DFT results

According to PBEsol, N2TaY in R-3m, no. 166 has a phonon-limited resistivity at 300 K of 35.2 μΩ cm.
At the r²SCAN level, CaNiRh in Imma, no. 74 shows a phonon-limited resistivity at 300 K of 18.3 μΩ cm.
According to PBEsol, N6Nb3Ta2Ti in P3m1, no. 156 has a phonon-limited resistivity at 300 K of 38.0 μΩ cm.
According to PBEsol, GePd6Si2 in P-6, no. 174 has a phonon-limited resistivity at 300 K of 20.1 μΩ cm.
At the r²SCAN level, W2IrRu in Cmmm shows a phonon-limited resistivity at 300 K of 12.0 μΩ cm.
According to r²SCAN, Mg3Au2In in P4/mmm has a phonon-limited resistivity at 300 K of 7.8 μΩ cm.
At the PBEsol level, Ag6AlMg in P4/mmm, no. 123 shows a phonon-limited resistivity at 300 K of 5.5 μΩ cm.
At the PBEsol level, CdMg2PtSr in I4mm, no. 107 (lattice fixed to that of SrMg2PtIn) shows a phonon-limited resistivity at 300 K of 14.8 μΩ cm.
At the PBEsol level, Co2HfSi2 in I4/mmm, no. 139 (under biaxial strain of +3% in the (100) plane) shows a phonon-limited resistivity at 300 K of 14.1 μΩ cm.
At the PBEsol level, GaLuNi4 in F-43m, no. 216 shows a phonon-limited resistivity at 300 K of 35.4 μΩ cm.
According to PBEsol, CHf3N3Zr in I4mm, no. 107 has a phonon-limited resistivity at 300 K of 12.7 μΩ cm.
At the r²SCAN level, AlCaMgSi2 in I-4m2, no. 119 (lattice fixed to that of CaMgGa2Al) shows a phonon-limited resistivity at 300 K of 37.5 μΩ cm.
According to PBEsol, LiMoTa2 in P4/mmm, no. 123 (lattice fixed to that of Ta2MoZn) has a phonon-limited resistivity at 300 K of 24.0 μΩ cm.
At the r²SCAN level, RhRu2 in C2/c, no. 15 shows a phonon-limited resistivity at 300 K of 11.7 μΩ cm.
According to PBEsol, CuMg3Rh2 in P4/mmm, no. 123 has a phonon-limited resistivity at 300 K of 7.5 μΩ cm.
According to r²SCAN, AgBaInSn2 in Imm2, no. 44 has a phonon-limited resistivity at 300 K of 36.6 μΩ cm.
At the r²SCAN level, Cu2PSr in I-4m2, no. 119 shows a phonon-limited resistivity at 300 K of 65.5 μΩ cm.
According to PBEsol, RhRuScZr in P4mm, no. 99 has a phonon-limited resistivity at 300 K of 11.7 μΩ cm.
According to r²SCAN, Au7Rh in Fm-3m has a phonon-limited resistivity at 300 K of 15.7 μΩ cm.
According to PBEsol, B4Mo in P63/mmc, no. 194 has a phonon-limited resistivity at 300 K of 8.6 μΩ cm.
At the r²SCAN level, Ge4MoW in C2/m, no. 12 shows a phonon-limited resistivity at 300 K of 25.9 μΩ cm.
According to PBEsol, In3Mg in Pm-3m, no. 221 has a phonon-limited resistivity at 300 K of 7.5 μΩ cm.
According to r²SCAN, CuInSn in P63mc, no. 186 has a phonon-limited resistivity at 300 K of 13.4 μΩ cm.
According to PBEsol, GeW7 in Pm-3, no. 200 (lattice fixed to that of V7Ge) has a phonon-limited resistivity at 300 K of 23.9 μΩ cm.